a free-standing (111) film of 5 cation layers cut from polar orthorhombic (Pca21) HfO2 (polar axis c, with 4 × (O replaced by NH) on each face per 45 Å² cell) was studied in PBEsol on r²SCAN+rVV10 geometries (remark: not checked against measurements), where its energy of the crystal that it was cut from relative to the bulk monoclinic (P21/c) phase equals 60.0 meV per cation.

Within r²SCAN on r²SCAN+rVV10 geometries, a free-standing (011) film of 8 cation layers cut from polar orthorhombic (Pca21) ZrO2 (polar axis c, with 1 HCl taken up on each face per 38 Å² cell) (remark: not checked against measurements) is found to have an energy of the crystal that it was cut from relative to the bulk monoclinic (P21/c) phase of 50.0 meV per cation.

Within r²SCAN+rVV10, a substrate-free Hf0.5Zr0.5O2 film with a thickness of 8 cation layers, cut parallel to the (101) plane of the polar Pca21 crystal (polar axis c, Hf and Zr in alternate planes, 1×2 cell, with 1 × (OH⁻ added on the positive face and H⁺ added on the negative face) per 74 Å² cell) (remark: not checked against measurements) is found to have an energy of the crystal that it was cut from relative to the bulk monoclinic (P21/c) phase of 38.7 meV per cation.